With DFT-PBEsol, we obtain for a (100) film of HfWSi (about 10 Å thick, with Zr for the outermost Hf) a computed band gap of 0.0 eV.

With vdW-DF-cx, we obtain for CMo₂ (P3̄1m) a computed band gap of 0.0 eV. Experimentally, CMo2 (hexagonal, L'3 type, P63/mmc) has a band gap of 0 eV (a metal, no gap).